Calculated properties

Formula	System	Theory	Remark	Thermodynamic threshold (T = 0 K) [eV]
H⁻ production by DEA to gas-phase CH2FCH2 with CH2FCH as the neutral fragment	parent molecule: 2-fluoroethyl radical	B2GP-PLYP-D3(BJ)//ωB97X-D3(BJ)	not checked against measurements; a ground state's spin is unsure	4.08
ionizing collision of an electron with a free AlH(OH2) molecule producing Al(OH2) + H⁺ + 2e	-	r2SCAN-D4//ωB97X-D3(BJ)	not checked against measurements; a structure keeps a stray imaginary mode	16.58
gas-phase ion-pair formation e⁻ + CrO2H(OiPr) → CrO2(OiPr)⁺ (rearranged) + H⁻ + e⁻	-	r2SCAN-D4//ωB97X-D3(BJ)	not checked against measurements	9.79
Cl-loss channel forming ZrCl(NH2)⁻ in DEA to gaseous ZrCl2(NH2)	-	B2GP-PLYP-D3(BJ)//ωB97X-D3(BJ)	not checked against measurements	4.50
ionizing collision of an electron with a free SO2Br2 molecule producing SO2Br + Br⁺ + 2e	-	ωB97M-V//ωB97X-D3(BJ)	not checked against measurements	13.46
the gas-phase dissociative ionization e⁻ + ZnH(OH) → Zn(OH) + H⁺ + 2 e⁻	-	ωB97M-V//ωB97X-D3(BJ)	not checked against measurements	16.95
MoF2⁺ + OH⁻ channel in the electron-impact ion-pair dissociation of gas-phase MoF2(OH)	-	r2SCAN-D4//ωB97X-D3(BJ)	not checked against measurements	11.67
gas-phase dissociative electron attachment e⁻ + iPrCpH → C5H5 (SMILES [C]1=CC=CC1) + iPr⁻	parent molecule: 1-isopropylcyclopentadiene	B2GP-PLYP-D3(BJ)//ωB97X-D3(BJ)	not checked against measurements	4.79
gas-phase ion-pair formation e⁻ + RhCp → Rh⁺ + Cp⁻ + e⁻	-	PBE0-D3(BJ)//ωB97X-D3(BJ)	not checked against measurements; an atom's spin-orbit lowering may be too small	8.87
the gas-phase dissociative ionization e⁻ + ZrCpBr2 → ZrCpBr + Br⁺ + 2 e⁻	-	ωB97M-V//ωB97X-D3(BJ)	not checked against measurements	16.13
the gas-phase dissociative ionization e⁻ + Mo(CO)3(PF3) → Mo(CO)2(PF3)⁺ + CO + 2 e⁻	-	PBE0-D3(BJ)//ωB97X-D3(BJ)	not checked against measurements	9.76
the gas-phase dissociative ionization e⁻ + SeCl(NHMe) → Se(NHMe)⁺ + Cl + 2 e⁻	-	B2GP-PLYP-D3(BJ)//ωB97X-D3(BJ)	not checked against measurements	10.51
production of SH⁻ plus Al(SH) by dissociative attachment of a free electron to vapor-phase Al(SH)2	-	r2SCAN-D4//ωB97X-D3(BJ)	not checked against measurements	0.36
gas-phase dissociative electron attachment e⁻ + SiMe2(iPr) → SiMe(iPr)⁻ + CH3	-	ωB97M-V//ωB97X-D3(BJ)	not checked against measurements	2.14
the gas-phase dissociative electron attachment e⁻ + ScH2(OH) → ScH2 + OH⁻	-	CCSD(T)//ωB97X-D3(BJ)	not checked against measurements	4.07
gas-phase dissociative ionization e⁻ + AlH(NEtMe2) → Al(NEtMe2) + H⁺ + 2 e⁻	-	CCSD(T)//ωB97X-D3(BJ)	not checked against measurements	16.75